First-principles data

crystal & theory & remark & (0/+2) thermodynamic transition level above the valence band edge [eV] & (0/+2) thermodynamic transition level below the conduction band edge [eV] \\
\hline
intralayer Ni interstitial in free-standing monolayer 1T-SnS$_{2}$ & rev-vdW-DF2 & the same atoms are lower as another defect; a charge between them is left out, and may be lower; such values missed their lab check & 0.00 & 1.49 \\